First-principles data

With vdW-DF2, we obtain for neutral Li in an interstitial position in cubic FeRbCs₂F₆ (space group Fm-3m) (supercell size: 30 atoms, reference: pure elements) (remark: doubtful: it includes the strain energy of another functional's geometry) a defect formation energy of -2.07 eV. Calculations on a neutral Sc antisite on the Y site (site 2 of 4) in monoclinic ScY₄Se₇ (space group Cm) (supercell size: 36 atoms, reference: pure elements) with MACE-MPA-0 (machine-learned potential) yield a defect formation energy of 0.47 eV. Calculations on a neutral Cl vacancy defect in trigonal TlCdCsCl₆ (space group P312) (supercell size: 27 atoms, reference: pure elements) with DFT-LDA yield a defect formation energy of 1.86 eV. Calculations on a neutral N interstitial in LaY4Se5 (space group R-3m) (30-atom cell, from the pure elements) with PET-OMat-S (machine-learned potential) yield a defect formation energy of -1.18 eV. With r²SCAN, we obtain for a neutral Pt antisite on the Mn site in tetragonal Pd₂PtMn (space group P4/mmm) (supercell size: 32 atoms, reference: pure elements) (remark: doubtful: it includes the strain energy of another functional's geometry) a defect formation energy of 1.62 eV. With r²SCAN, we obtain for a neutral Te antisite on the Sb site in rhombohedral Y₂SbTe (space group R-3m) (supercell size: 28 atoms, reference: pure elements) a defect formation energy of -0.19 eV. With r²SCAN, we obtain for neutral H in an interstitial position in rhombohedral Mo₃NbTi₄C₄ (space group R3m) (supercell size: 24 atoms, reference: pure elements) a defect formation energy of -0.72 eV. With r²SCAN, we obtain for a neutral Ir vacancy defect in tetragonal SnIr₂Ti₂ (space group P4/mbm) (supercell size: 30 atoms, reference: pure elements) a defect formation energy of 2.45 eV. Calculations on a neutral Se vacancy defect in orthorhombic ordered PbS₀.₇₅Se₀.₂₅ (space group Fmm2) (supercell size: 32 atoms, reference: pure elements) with HSE (remark: doubtful: it includes the strain energy of another functional's geometry) yield a defect formation energy of 2.36 eV. Calculations on a neutral Ca vacancy defect (16-fold site) in monoclinic Pt₆Ca₃B₂Si (space group C2/m) (supercell size: 36 atoms, reference: pure elements) with MACE-MPA-0 (machine-learned potential) yield a defect formation energy of 1.74 eV. Calculations on a neutral N vacancy (next to 6 Ti) in Zr2Ti2CrN5 (space group R3m) (40-atom cell, from the pure elements) with r²SCAN+rVV10 (remark: doubtful: it includes the strain energy of another functional's geometry) yield a defect formation energy of 3.35 eV. Calculations on a neutral In antisite on the As site in trigonal ordered InP₀.₅As₀.₅ (space group P3m1) (supercell size: 36 atoms, reference: pure elements) with GGA-PBEsol yield a defect formation energy of 0.11 eV.